Within LAK on r2SCAN geometries, a Ga atom (neighbours O at 1.86, 1.87, 1.92 and 1.93 Å; nearest metal Zn at 2.98 Å; 2.33 Å from the defect) at an O vacancy (charge +2; the missing O was bonded to 2 Ga and 1 Zn; nearest metals Ga at 2.3 Å, Zn at 2.6 Å, Ga at 3.0 Å, Ga at 3.4 Å and Zn at 3.4 Å) in amorphous form of InGaZnO4 (remark: such values missed their lab check; a learned potential made the glass) is found to have a C_Q(⁷¹Ga) of 51.7 MHz and an EFG tensor asymmetry of 0.29.